Simulation summary

PBEsol predicts that neutral Ge_Cu (5-fold site) in tetragonal Ca₂Cu₃Ge₄Zn [P4̄m2] (30-atom cell) has an electronic density of states near the Fermi level (within about 0.4 eV) of 0.299 states/eV per atom.

HSE06 predicts that Ge_In in orthorhombic AuIn₂La₃MgPt₂ [Amm2] (1 in 8) has an electronic density of states near the Fermi level (within about 0.4 eV) of 0.516 states/eV per atom.

r2SCAN gives Mn_Cr in cubic CrNb₃ [Fm3̄m] (1 in 8) an electronic density of states near the Fermi level (within about 0.4 eV) of 1.201 states/eV per atom.

HISS predicts that cubic Ca₃NZn [Pm3̄m] has an electronic density of states near the Fermi level (within about 0.4 eV) of 0.387 states/eV per atom.